Simulation summary

AlMo3 [Pm-3n], Cu on the Mo site (Cu_Mo) / PBEsol + defect scattering theory (remark: not checked against measurements) / specific residual resistivity (dilute limit): 57.9 μΩ cm per at.%
Al3Pd2 [P-3m1], Pd self-interstitial (Pd_i) / RPBE + defect scattering theory (remark: not checked against measurements) / orientationally averaged specific residual resistivity (dilute limit): 6.32 μΩ cm per at.%